Calculated properties

1. RbLi2F3 (rubidium lithium fluoride) (Immm), (1 0 0) surface plane, 3.8 Å film: mBEEF calculated direct band gap 6.351 eV
2. Rb4HfTe4 (I-42m), (110) surface, 15.7 Å film: r²SCAN calculated direct band gap 2.609 eV